## wurtzite AlN in P63mc, Ru on Al's site
r²SCAN with HSE06 band edges results
emission width at 300 K (hole capture at charge 0): 0.59 eV

## corundum (aluminium oxide), copper at an interstitial site
r²SCAN with HSE06 band edges results
emission width at 300 K (electron capture at charge +2): 0.86 eV

## ZrOS in P213, S on O's site
r²SCAN with HSE06 band edges results
remark: further charges may be stable
emission width at 300 K (electron capture at charge +1): 0.36 eV

## lanthanum copper oxysulfide in P4/nmm, lanthanum antisite on the copper site
r²SCAN with HSE06 band edges results
remark: further charges may be stable
emission width at 300 K (hole capture at charge +1): 0.40 eV